A neutral native H interstitial in tetragonal H2Hf (48-atom simulation cell, H-rich chemical potentials) was studied in r2SCAN meta-GGA, where its formation enthalpy equals 0.65 eV.

Within MACE-MPA-0 (machine-learned potential), a neutral Ge vacancy (site 4 of 4) in GeSi (P3m1, #156) (32-atom simulation cell, Ge-rich chemical potentials) is found to have a formation enthalpy of 2.59 eV.